First-principles data

Crystal  Case  Theory  Ground-state QTAIM charge of Rh [e]  Rh Bader charge (core-hole state, incl. hole charge) [e]
Rh(111) (clean surface)  surface Rh atom (bonded to 9 Rh, and to Hf of the adsorbate; level with the adsorbate-free surface's top heavy atom) beside intact adsorbed HfCl4, coverage 1.01 per nm²  r²SCAN on r²SCAN+rVV10 geometries  -0.38  -0.44